Simulation summary

r²SCAN run on amorphous indium gallium zinc oxide with an atomic ratio of In:Ga:Zn = 1:3:2, O atom (bonded to 1 In, 1 Ga and 1 Zn; 2.98 Å from the defect) at interstitial H (charge -1; as a hydroxyl; nearest metals Ga at 2.4 Å, Zn at 2.7 Å, Ga at 2.9 Å, In at 3.1 Å and In at 3.2 Å) (remark: such values missed their lab check; a learned potential made the glass; metals trap two of the electrons, and in HSE06 such forms are almost never as stable as charge +1; includes a lasting rearrangement of the glass) finished: NQCC C_Q for ¹⁷O = 5.28 MHz, electric field gradient asymmetry parameter = 0.46
HSE06 on r2SCAN geometries run on amorphous InGaZnO4 (cooled at 3 K/ps), O atom (bonded to 1 In and 2 Ga; 3.23 Å from the defect) at interstitial H (charge +1; as a hydroxyl; nearest metals Ga at 2.5 Å, Zn at 2.7 Å, Zn at 2.7 Å, In at 2.8 Å and Zn at 2.8 Å) (remark: such values missed their lab check; a learned potential made the glass) finished: NQCC C_Q for ¹⁷O = 4.36 MHz
r²SCAN run on amorphous Ga-Zn mixed oxide with a molar Ga-to-Zn ratio of 1:1, O atom (bonded to 1 Ga and 2 Zn; 3.81 Å from the defect) at interstitial H (charge -1; as a hydroxyl; nearest metals Ga at 2.5 Å, Ga at 2.5 Å, Zn at 2.5 Å, Zn at 2.6 Å and Zn at 2.8 Å) (remark: such values missed their lab check; a learned potential made the glass; metals trap two of the electrons, and in HSE06 such forms are almost never as stable as charge +1; the sign means little, as η is near 1) finished: NQCC C_Q for ¹⁷O = -4.57 MHz, electric field gradient asymmetry parameter = 1
LAK on r2SCAN geometries run on amorphous indium gallium zinc oxide with an atomic ratio of In:Ga:Zn = 1:3:6, O atom (bonded to 3 Zn; 3.04 Å from the defect) at interstitial H (charge -1; as a hydroxyl; nearest metals Ga at 2.3 Å, Zn at 2.4 Å, Zn at 2.7 Å, Zn at 2.8 Å and In at 3.0 Å) (remark: such values missed their lab check; a learned potential made the glass; metals trap two of the electrons, and in HSE06 such forms are almost never as stable as charge +1) finished: NQCC C_Q for ¹⁷O = 4.52 MHz
r²SCAN run on amorphous indium gallium zinc oxide with an atomic ratio of In:Ga:Zn = 1:1:4, O atom (bonded to 4 Zn at 1.90 to 2.05 Å), defect-free, quenched sample 3 (remark: such values missed their lab check; a learned potential made the glass) finished: NQCC C_Q for ¹⁷O = 2.68 MHz, electric field gradient asymmetry parameter = 0.88
HSE06 on r2SCAN geometries run on amorphous indium gallium zinc oxide with an atomic ratio of In:Ga:Zn = 2:1:1, O atom (bonded to 1 In and 3 Zn; 2.82 Å from the defect) at an O vacancy holding two H (charge 0; as two H on metals; the missing O was bonded to 1 In, 1 Ga and 1 Zn; nearest metals Zn at 1.5 Å, Ga at 2.0 Å, In at 2.2 Å, Ga at 2.8 Å and Zn at 3.7 Å) (remark: such values missed their lab check; a learned potential made the glass) finished: NQCC C_Q for ¹⁷O = -2.19 MHz
r²SCAN run on amorphous indium gallium zinc oxide with an atomic ratio of In:Ga:Zn = 4:2:3, O atom (bonded to 1 In, 1 Ga and 1 Zn at 1.83 to 2.16 Å), defect-free, quenched sample 3 (remark: such values missed their lab check; a learned potential made the glass) finished: NQCC C_Q for ¹⁷O = 2.85 MHz, electric field gradient asymmetry parameter = 0.84
r²SCAN run on amorphous indium gallium zinc oxide with an atomic ratio of In:Ga:Zn = 2:1:2, O atom (bonded to 1 In, 1 Ga and 2 Zn at 1.93 to 2.13 Å), defect-free, quenched sample 2 (remark: such values missed their lab check; a learned potential made the glass) finished: NQCC C_Q for ¹⁷O = 0.95 MHz, electric field gradient asymmetry parameter = 0.66
HSE06 on r2SCAN geometries run on amorphous In-Ga mixed oxide with a molar In-to-Ga ratio of 2:1, O atom (bonded to 2 In and 1 Ga; 2.56 Å from the defect) at an O vacancy holding one H (charge +1; as H on metal; the missing O was bonded to 1 In and 2 Ga; nearest metals Ga at 2.1 Å, Ga at 2.5 Å, In at 3.1 Å, Ga at 3.2 Å and Ga at 3.6 Å) (remark: such values missed their lab check; a learned potential made the glass) finished: NQCC C_Q for ¹⁷O = 4.98 MHz
HSE06 on r2SCAN geometries run on amorphous indium gallium zinc oxide with an atomic ratio of In:Ga:Zn = 10:1:1, O atom (bonded to 4 In; 3.34 Å from the defect) at an O vacancy (charge 0; the missing O was bonded to 3 In; nearest metals In at 1.9 Å, In at 2.0 Å, In at 2.3 Å, In at 3.5 Å and In at 3.8 Å) (remark: such values missed their lab check; a learned potential made the glass; it may ionize in a larger cell) finished: NQCC C_Q for ¹⁷O = 2.71 MHz
LAK on r2SCAN geometries run on amorphous Ga-Zn mixed oxide with a molar Ga-to-Zn ratio of 1:5, O atom (bonded to 1 Ga and 3 Zn at 1.90 to 2.02 Å), defect-free, quenched sample 2 (remark: such values missed their lab check; a learned potential made the glass) finished: NQCC C_Q for ¹⁷O = 1.35 MHz
r²SCAN run on amorphous In-Zn mixed oxide with a molar In-to-Zn ratio of 1:3, O atom (bonded to 2 In and 2 Zn; 2.75 Å from the defect) at an O vacancy holding one H (charge -1; as H on metal; the missing O was bonded to 4 Zn; nearest metals Zn at 1.3 Å, Zn at 1.7 Å, Zn at 1.7 Å, Zn at 2.8 Å and In at 3.3 Å) (remark: such values missed their lab check; a learned potential made the glass; it may ionize in a larger cell; metals trap two of the electrons, and in HSE06 such forms are almost never as stable as charge +1; includes a lasting rearrangement of the glass) finished: NQCC C_Q for ¹⁷O = -1.87 MHz, electric field gradient asymmetry parameter = 0.57
LAK on r2SCAN geometries run on amorphous indium gallium zinc oxide with an atomic ratio of In:Ga:Zn = 3:1:1, O atom (bonded to 3 In and 1 Zn; 3.53 Å from the defect) at an O vacancy (charge 0; the missing O was bonded to 3 In and 1 Ga; nearest metals In at 2.1 Å, In at 2.1 Å, Ga at 2.2 Å, In at 2.4 Å and In at 2.6 Å) (remark: such values missed their lab check; a learned potential made the glass; it may ionize in a larger cell) finished: NQCC C_Q for ¹⁷O = 2.32 MHz
HSE06 on r2SCAN geometries run on amorphous indium gallium zinc oxide with an atomic ratio of In:Ga:Zn = 1:2:1, O atom (bonded to 1 In, 1 Ga and 1 Zn; to 1 In, 1 Ga and 2 Zn without the defect; 3.40 Å from the defect) at an O vacancy holding one H (charge -1; as H on metal; the missing O was bonded to 1 In and 2 Ga; nearest metals In at 1.6 Å, Ga at 1.7 Å, Ga at 2.0 Å, Zn at 3.4 Å and In at 3.8 Å) (remark: such values missed their lab check; a learned potential made the glass; metals trap two of the electrons, and in HSE06 such forms are almost never as stable as charge +1) finished: NQCC C_Q for ¹⁷O = 4.67 MHz
HSE06 on r2SCAN geometries run on amorphous In-Ga-Zn oxide (In:Ga:Zn = 1:4:1), O atom (bonded to 2 Ga and 1 Zn; to 1 In, 1 Ga and 2 Zn without the defect; 3.51 Å from the defect) at an O vacancy holding one H (charge +1; as H on metal; the missing O was bonded to 1 In and 2 Ga; nearest metals Zn at 2.0 Å, In at 2.3 Å, Ga at 2.7 Å, Ga at 3.1 Å and Ga at 3.4 Å) (remark: such values missed their lab check; a learned potential made the glass; includes a lasting rearrangement of the glass) finished: NQCC C_Q for ¹⁷O = -6.00 MHz
HSE06 on r2SCAN geometries run on amorphous Ga-Zn mixed oxide with a molar Ga-to-Zn ratio of 1:2, O atom (bonded to 1 Ga and 3 Zn; 2.76 Å from the defect) at an O vacancy holding one H (charge -1; as H on metal; the missing O was bonded to 2 Ga and 1 Zn; nearest metals Zn at 1.6 Å, Ga at 1.8 Å, Zn at 3.0 Å, Ga at 3.2 Å and Zn at 3.3 Å) (remark: such values missed their lab check; a learned potential made the glass; metals trap two of the electrons, and in HSE06 such forms are almost never as stable as charge +1) finished: NQCC C_Q for ¹⁷O = -3.08 MHz
LAK on r2SCAN geometries run on amorphous In-Ga-Zn oxide (In:Ga:Zn = 2:3:1), O atom (bonded to 2 Ga and 1 Zn; to 1 In and 2 Ga without the defect; 3.13 Å from the defect) at an O vacancy holding one H (charge -1; as H on metal; the missing O was bonded to 2 In and 1 Ga; nearest metals Ga at 1.8 Å, In at 2.2 Å, In at 2.2 Å, Ga at 3.4 Å and In at 3.5 Å) (remark: such values missed their lab check; a learned potential made the glass; it may ionize in a larger cell; metals trap two of the electrons, and in HSE06 such forms are almost never as stable as charge +1; includes a lasting rearrangement of the glass) finished: NQCC C_Q for ¹⁷O = 5.25 MHz
LAK on r2SCAN geometries run on amorphous indium gallium zinc oxide with an atomic ratio of In:Ga:Zn = 4:1:1, O atom (bonded to 4 In; 2.74 Å from the defect) at an O vacancy holding two H (charge +2; as one H on metal and a hydroxyl; the missing O was bonded to 4 In; nearest metals In at 2.1 Å, In at 2.2 Å, In at 2.3 Å, In at 2.7 Å and In at 3.6 Å) (remark: such values missed their lab check; a learned potential made the glass; includes a lasting rearrangement of the glass) finished: NQCC C_Q for ¹⁷O = -1.23 MHz
HSE06 on r2SCAN geometries run on amorphous In-Zn mixed oxide with a molar In-to-Zn ratio of 2:1, O atom (bonded to 2 In and 2 Zn at 1.95 to 2.32 Å), defect-free, quenched sample 1 (remark: such values missed their lab check; a learned potential made the glass; the sign means little, as η is near 1) finished: NQCC C_Q for ¹⁷O = -1.84 MHz
r²SCAN run on amorphous In-Zn mixed oxide with a molar In-to-Zn ratio of 1:2, O atom (neighbours Zn at 1.92 Å (which has 3 O), Zn at 2.00 Å (5 O), In at 2.08 Å (4 O); 3.13 Å from the defect) at interstitial H (charge -1; as H on metal; nearest metals Zn at 1.6 Å, In at 2.3 Å, In at 2.5 Å, Zn at 2.8 Å and In at 3.1 Å) (remark: such values missed their lab check; a learned potential made the glass; the structure isn't a minimum in HSE06; usually not the lowest form at this charge; includes a lasting rearrangement of the glass) finished: NQCC C_Q for ¹⁷O = -2.75 MHz, electric field gradient asymmetry parameter = 0.68
r2SCAN with semicore states run on amorphous indium gallium zinc oxide with an atomic ratio of In:Ga:Zn = 5:1:6, O atom (bonded to 1 In, 1 Ga and 1 Zn at 1.82 to 2.12 Å), defect-free, quenched sample 4 (remark: such values missed their lab check; a learned potential made the glass) finished: NQCC C_Q for ¹⁷O = 4.89 MHz
LAK on r2SCAN geometries run on amorphous indium gallium zinc oxide with an atomic ratio of In:Ga:Zn = 5:1:3, O atom (bonded to 3 In and 1 Zn; 3.13 Å from the defect) at an O vacancy holding two H (charge 0; as two H on metals; the missing O was bonded to 3 In and 1 Zn; nearest metals In at 1.9 Å, In at 2.5 Å, In at 2.5 Å, Zn at 2.6 Å and In at 3.6 Å) (remark: such values missed their lab check; a learned potential made the glass) finished: NQCC C_Q for ¹⁷O = -1.86 MHz
r²SCAN run on amorphous In-Ga mixed oxide with a molar In-to-Ga ratio of 1:1, O atom (bonded to 3 In and 1 Ga; 3.60 Å from the defect) at an O vacancy holding two H (charge +2; as one H on metal and a hydroxyl; the missing O was bonded to 1 In and 2 Ga; nearest metals In at 2.0 Å, Ga at 2.2 Å, Ga at 2.2 Å, Ga at 3.2 Å and In at 3.3 Å) (remark: such values missed their lab check; a learned potential made the glass; the structure isn't a minimum in HSE06) finished: NQCC C_Q for ¹⁷O = 2.80 MHz, electric field gradient asymmetry parameter = 0.78
r²SCAN run on amorphous indium gallium zinc oxide with an atomic ratio of In:Ga:Zn = 3:2:1, O atom (bonded to 1 In, 1 Ga and 1 Zn; 3.19 Å from the defect) at an O vacancy holding two H (charge +2; as one H on metal and a hydroxyl; the missing O was bonded to 2 In and 1 Zn; nearest metals In at 1.9 Å, Zn at 2.3 Å, In at 2.6 Å, Ga at 2.9 Å and Ga at 3.3 Å) (remark: such values missed their lab check; a learned potential made the glass) finished: NQCC C_Q for ¹⁷O = 4.00 MHz, electric field gradient asymmetry parameter = 0.60
r²SCAN run on amorphous In-Zn oxide (In:Zn = 1:1), O atom (bonded to 3 In and 1 Zn at 2.04 to 2.22 Å), defect-free, quenched sample 3 (remark: such values missed their lab check; a learned potential made the glass) finished: NQCC C_Q for ¹⁷O = -2.05 MHz, electric field gradient asymmetry parameter = 0.44
HSE06 on r2SCAN geometries run on glassy In2O3, O atom (bonded to 4 In; 3.67 Å from the defect) at an O vacancy (charge +2; the missing O was bonded to 4 In; nearest metals In at 2.1 Å, In at 2.2 Å, In at 2.9 Å, In at 3.0 Å and In at 3.9 Å) (remark: such values missed their lab check; a learned potential made the glass) finished: NQCC C_Q for ¹⁷O = 3.76 MHz
LAK on r2SCAN geometries run on amorphous In-Ga-Zn oxide (In:Ga:Zn = 2:2:1), O atom (bonded to 3 Ga and 1 Zn; 3.76 Å from the defect) at interstitial H (charge -1; as H on metal; nearest metals In at 1.9 Å, In at 2.0 Å, Ga at 2.8 Å, Ga at 3.0 Å and In at 3.3 Å) (remark: such values missed their lab check; a learned potential made the glass; usually not the lowest form at this charge; the sign means little, as η is near 1) finished: NQCC C_Q for ¹⁷O = 1.80 MHz
r²SCAN run on glassy Ga2O3, O atom (bonded to 4 Ga at 1.87 to 2.32 Å), defect-free, quenched sample 4 (remark: such values missed their lab check; a learned potential made the glass) finished: NQCC C_Q for ¹⁷O = 3.70 MHz, electric field gradient asymmetry parameter = 0.89
r²SCAN run on amorphous In-Ga mixed oxide with a molar In-to-Ga ratio of 1:5, O atom (neighbours Ga at 1.81 Å (which has 4 O), Ga at 1.92 Å (3 O), In at 2.12 Å (5 O); 2.17 Å from the defect) at an O vacancy (charge 0; the missing O was bonded to 4 Ga; nearest metals Ga at 1.3 Å, Ga at 1.6 Å, Ga at 2.3 Å, Ga at 2.3 Å and Ga at 3.4 Å) (remark: such values missed their lab check; a learned potential made the glass) finished: NQCC C_Q for ¹⁷O = 5.44 MHz, electric field gradient asymmetry parameter = 0.13
r²SCAN run on amorphous indium gallium zinc oxide with an atomic ratio of In:Ga:Zn = 1:1:2, O atom (bonded to 1 In, 1 Ga and 2 Zn at 1.85 to 2.32 Å), defect-free, quenched sample 4 (remark: such values missed their lab check; a learned potential made the glass; the sign means little, as η is near 1) finished: NQCC C_Q for ¹⁷O = -2.98 MHz, electric field gradient asymmetry parameter = 0.97
HSE06 on r2SCAN geometries run on amorphous In-Ga mixed oxide with a molar In-to-Ga ratio of 3:1, O atom (bonded to 3 In at 2.03 to 2.13 Å), defect-free, quenched sample 3 (remark: such values missed their lab check; a learned potential made the glass) finished: NQCC C_Q for ¹⁷O = 4.77 MHz